Simulation summary

crystal, symmetry, case, theory, result
orthorhombic Al1 Cu4 La1, Cmmm, -, GGA-PBEsol, "near-Fermi-level density of states (DOS, window half-width ≈ 0.4 eV) 0.538 states/eV per atom"
tetragonal Au1 Si2 Sr1 Zn1(100) slab, I-4m2, slab thickness = 8.5 Å, HSE06, computed VBM–CBM gap 0.00 eV
tetragonal Co5 Ga4 Mn1, P4/mmm, -, GGA-PBEsol, lowest optical-branch frequency at the BZ center (negative for an imaginary mode) 83.61 cm⁻¹
orthorhombic C6 Mo1 Nb2 W3, Pmm2, "neutral molybdenum monovacancy, simulation box of 48 atoms", r²SCAN, "near-Fermi-level density of states (DOS, window half-width ≈ 0.4 eV) 0.390 states/eV per atom"
Tl2SeBr6, I4/m, "(101) surface, 17.7 Å film", HSE06, ionization potential (IP) 7.13 eV
rhombohedral Al5 As2 P2 Sb1, R3m, "carbon-on-phosphorus substitution (site 1 of 2), 1 of 8 replaced", r²SCAN, unit-cell parameter a 3.964 Å; lattice parameter c 49.47 Å; avg. dopant–NN distance (4 neighbors) 2.044 Å; relative variation of the volume per atom -2.910 %
La3As2S, Immm, "(010) surface, 9.0 Å film", GAM, surface energy 0.49 J m-2
orthorhombic Ga1 N1 O1 Zn1(010) slab, Pmc2_1, slab thickness = 16.7 Å, LAK, electron affinity χ 4.39 eV